a free-standing (111) film of 4 cation layers cut from polar orthorhombic (Pca21) Hf0.5Zr0.5O2, polar axis c, Hf and Zr in alternate planes, 1×2 cell, with 1 × (O²⁻ added on the positive face and O²⁻ taken off on the negative face) per 91 Å² cell | r2SCAN+rVV10 (remark: not checked against measurements; the k-mesh can miss a band edge) | electron affinity (from the bulk band edge, polarization's positive face): 2.77 eV | electron affinity (from the bulk band edge, polarization's negative face): 2.59 eV
unsupported 6-cation-layer ZrO2 (100) slab cleaved from the antipolar Pbca phase, indexed on a 10.1 × 5.3 × 5.1 Å cell, with 1 × (O added as a peroxide) on each face per 27 Å² cell | one-shot HSE06 on r2SCAN+rVV10 orbitals and geometries (remark: not checked against measurements; the k-mesh can miss a band edge) | electron affinity (from the bulk band edge, mean of both faces): 3.00 eV
free-standing (001) slab of monoclinic (P21/c) HfO2 with 6 cation layers, with 2 NH3 taken up on each face per 26 Å² cell | r2SCAN+rVV10 (remark: not checked against measurements; sensitive to the arrangement of H; the k-mesh can miss a band edge) | electron affinity (from the bulk band edge, mean of both faces): 0.00 eV